DFT results

1. ordered Si₀.₅Ge₀.₅ (P6₃mc, #186), -1.5% isotropic strain within the (0001) plane: GW (G0W0@PBE) calculated E_gap 0.71 eV [lab value: Si0.5Ge0.5 (alloy, amorphous): optical gap = 1.43 eV (film, hydrogenated a-Si,Ge:H, about 50 at.% Ge, magnetron sputtered, Tauc plot)]